Simulation summary

H3O⁺-assisted aqueous reaction of H3PO4 with the low-k SiOCH model cluster Si(CH3)3-OSiH3 that breaks the Si–O bond, 3 further explicit waters, etchant at 1 mol/L, its parts already together, direct path with no adduct
functional: ωB97M-V/C-PCM//B3LYP-D4
remark: this method missed its lab check
Gibbs free energy of the transition state (Si–O formation, Si–O cleavage and 2 H transfers) relative to the separated reactants at 25 °C: 98.2 kJ mol⁻¹
relative Gibbs energy of the post-reaction complex (25 °C, separated reactants as zero): 39.6 kJ mol⁻¹

the aqueous cleavage of the Ti-N bond of Ti(OH)3-NHTi(OH)3 (a cluster model of the oxidised surface of a nitride of Ti) by acid hydrolysis with H3O⁺, 3 further explicit waters, etchant at 1 mol/L, hydrolysis
functional: ωB97M-V/C-PCM//B3LYP-D4
remark: this method missed its lab check; no saddle was found, so a constrained structure stands in for it; includes the metal's uptake of water; the metal may hold too few waters; forms with a further bridge, which can be much lower, were left out
free energy barrier to Ti–N bond breaking measured from the isolated reactants at 25 °C: -28.0 kJ mol⁻¹

aqueous-phase Si–Br bond breaking induced by the OH⁻ ion in Si(SiH3)3–Br (model cluster for halogen-etched silicon), 1 further explicit water, etchant at 1 mol/L, direct path with no adduct
functional: LC-ωPBE-D3(BJ)/SMD//B3LYP-D4
remark: this method missed its lab check; no saddle was found, so a constrained structure stands in for it; in ωB97M-V/SMD it lies below a neighboring minimum, so is no barrier from that side; with so few waters the separated reactants lie too high, so the etchant seems too reactive
free-energy barrier from the separated reactants for Si–O bond formation and Si–Br bond cleavage with hydrogen transfer at 25 °C: 30.5 kJ mol⁻¹

the aqueous cleavage of the Ga-O bond of Ga(OH)2(H2O)-OZn(OH)(H2O)2 (a cluster model of an oxide of In, Ga, Zn or Sn, such as IGZO or ITO) by water, 3 further explicit waters, in pure water, hydrolysis
functional: LC-ωPBE-D3(BJ)/SMD//B3LYP-D4
remark: this method missed its lab check; includes the metal's uptake of water; the metal may hold too few waters; forms with a further bridge, which can be much lower, were left out
free energy barrier to Ga–O bond breaking measured from the isolated reactants at 25 °C: 36.9 kJ mol⁻¹

the aqueous oxidation of the Ge-H bond of GeH(SiH3)2-H (a cluster model of SiGe) by peracetic acid with HF, 3 further explicit waters, etchant at 1 mol/L, its parts already together, one-step oxidation
functional: ωB97M-V/C-PCM//B3LYP-D4
remark: this method missed its lab check; probably too high, as this functional overestimates saddles with a long O-O bond
ΔG‡ vs separated reactants (Ge–O and H–O formation, Ge–H and O–O cleavage, transfer of 2 H, 25 °C): 134.4 kJ mol⁻¹